Calculated properties

r2SCAN+rVV10 gives the Pt₂PdCs₂Se₄(001) surface in Fmmm a surface energy per unit area of 0.16 J/m^2.

DFT (r2SCAN) gives the CuS(331) surface in F-43m a surface energy per unit area of 0.61 J/m^2.

DFT (r2SCAN) predicts that the Mg₄SmCa₂Ge₄(001) surface in Immm has a surface energy per unit area of 0.81 J/m^2.

r2SCAN+rVV10 predicts that the InMgF₃(100) surface in Pm-3m has a surface energy per unit area of 0.50 J/m^2.

r2SCAN+rVV10 gives the ZrHf₂NaN₄(0001) surface in R3m (another termination) a surface energy per unit area of 1.38 J/m^2.

DFT (r2SCAN) gives the AgCaSi(011) surface in Imm2 a surface energy per unit area of 0.77 J/m^2.

r2SCAN+rVV10 gives the SnGaBaH(01-11) surface in P3m1 (remark: may be polar) a surface energy per unit area of 0.89 J/m^2.

DFT (PBE) gives the Ta₂LaCaN₄(10-1) surface in P2/m a surface energy per unit area of 0.87 J/m^2.

DFT (r2SCAN) predicts that the tr3-CaSi₂(11-20) surface has a surface energy per unit area of 1.11 J/m^2.

r2SCAN+rVV10 predicts that the (101) surface of BaPtZn in Pnma has a surface energy per unit area of 0.61 J/m^2.

r2SCAN+rVV10 predicts that the InBaSiH(01-11) surface in P3m1 (remark: may be polar) has a surface energy per unit area of 0.98 J/m^2.

r2SCAN+rVV10 predicts that the (331) surface of Y2RuPd in Fm-3m has a surface energy per unit area of 1.71 J/m^2.